rigid-ion Morse (force field) predicts that monoclinic Mg1 O3 Sn1 (P2_1/m, No. 11) (-2.4% strain applied along the [010] axis) has an energy relative to the unstrained cell of 5.237 meV/atom and a uniaxial stress, positive in tension of -5.421 GPa.
DFT (r2SCAN) gives rhombohedral Hg1 S3 Te1 Zn3 (R3m, No. 160) (uniaxial [1-100] strain of +1.6%, laterally clamped) an energy relative to the unstrained cell of 1.599 meV/atom and a uniaxial stress, positive in tension of 1.441 GPa.